First-principles data

1T'-tantalum ditelluride, atomically thin sheet, 1L by r2SCAN+D3(BJ) → mean distance to the nearest neighbour 2.741 Å, height between the outermost atoms 3.982 Å, lattice constant a 3.628 Å, lattice constant b 19.19 Å
CsKF2 (P4/mmm), Sr substituting for Cs, 1 in 8 by DFT (PBE) → substitution energy -0.40 eV
wurtzite zinc telluride(11-20) surface, film 4.3 angstroms in thickness by DFT (PBE) → electron affinity 2.93 eV; vs measured: ZnTe (F-43m): electron affinity = 3.5 eV (300 K)
TlGeF3, Tl-site Cd (Cd_Tl) in a sheet, 1 out of 4 by DFT (PBEsol) (remark: doubtful) → ionization energy 4.06 eV